DFT results

V_Te^{0} in tetragonal magnesium telluride in P42/mnm (32-site supercell, μ_Mg at the Mg-rich limit) was studied in PBEsol, where its ΔE_f equals 1.8 eV.

Within optB86b-vdW, TiFeIrIn in F-43m is found to have a density of electronic states g(E) within roughly 0.4 eV on either side of the Fermi level of 0.459 states/eV per atom.

Within PBEsol, the (100) surface of In5Al in Cmmm (10.1 Å film) (remark: doubtful) is found to have a density of electronic states g(E) within roughly 0.2 eV on either side of the Fermi level of 0.376 states/eV per atom.

Within r2SCAN, Zr_i^{0} in tetragonal Al2GaZr in P4/mmm (supercell size: 32 atoms, reference: pure elements) (remark: doubtful) is found to have a ΔE_f of 2.3 eV.

A two-dimensional structure of rhombohedral bismuth(III) telluride in R3m (3-layer stack) was studied in HISS, where its effective mass of electrons equals 0.10 m0.

Pb substituting for Sn (site 2 of 2) in MgHgSn2P4 in I-4 (1 in 8) was studied in r2SCAN, where its a equals 5.925 Å, its lattice constant c equals 11.57 Å, its average distance from the dopant site to its 4 nearest neighbors equals 2.607 Å and its volume change per atom equals 0.735 %.

Within LDA, La2Ni3Au4 in Fmmm is found to have a density of electronic states g(E) within roughly 0.4 eV on either side of the Fermi level of 0.557 states/eV per atom.

Within HSE06, Nb5MoN6 in P-31m is found to have a heat of formation of -1.0 eV per atom.